PBEsol+DMFT run on NiPdAg3 (space group No. 10) finished: largest screened d-shell local moment in the paramagnetic phase = 0.527 Bohr magnetons, instantaneous d-shell moment (maximum over sites) = 1.022 Bohr magnetons, quasiparticle mass renormalization = 2.581
PBEsol+DMFT run on tau-AlMn (space group No. 123), +1% uniaxial strain parallel to [100] finished: largest screened d-shell local moment in the paramagnetic phase = 2.517 Bohr magnetons, instantaneous d-shell moment (maximum over sites) = 2.936 Bohr magnetons
PBEsol+DMFT run on AlMo (space group No. 227) finished: largest screened d-shell local moment in the paramagnetic phase = 0.000 Bohr magnetons, instantaneous d-shell moment (maximum over sites) = 1.726 Bohr magnetons, quasiparticle mass renormalization = 1.089
PBEsol+DMFT run on Ga4Mn (space group No. 229), biaxially strained by -1% in the (111) plane finished: largest screened d-shell local moment in the paramagnetic phase = 0.642 Bohr magnetons, instantaneous d-shell moment (maximum over sites) = 1.994 Bohr magnetons, quasiparticle mass renormalization = 1.667
PBEsol+DMFT run on AlNiHf4 (space group No. 97) finished: largest screened d-shell local moment in the paramagnetic phase = 0.059 Bohr magnetons, instantaneous d-shell moment (maximum over sites) = 1.032 Bohr magnetons, quasiparticle mass renormalization = 1.038
PBEsol+DMFT run on cubic Al3Ti finished: largest screened d-shell local moment in the paramagnetic phase = 0.168 Bohr magnetons, instantaneous d-shell moment (maximum over sites) = 1.656 Bohr magnetons, quasiparticle mass renormalization = 1.128
PBEsol+DMFT run on Pd5Co (space group No. 189) finished: largest screened d-shell local moment in the paramagnetic phase = 1.952 Bohr magnetons, instantaneous d-shell moment (maximum over sites) = 2.075 Bohr magnetons
PBEsol+DMFT run on CaTiPt2Ge (space group I-4m2) finished: largest screened d-shell local moment in the paramagnetic phase = 0.191 Bohr magnetons, instantaneous d-shell moment (maximum over sites) = 1.623 Bohr magnetons, quasiparticle mass renormalization = 1.104